Calculated properties

| Crystal | Symmetry | System | Method | Remark | ΔE_sub [eV] |
|---|---|---|---|---|---|
| Ir2Zn2Ga | P4/mbm, No. 127 | point defect Sn_Zn, substituted fraction x = 1/12 | DFT-r2SCAN | - | 0.59 |
| B1 indium monoselenide | - | point defect Nb_In, substituted fraction x = 1/16 | DFT-r2SCAN | doubtful | -0.01 |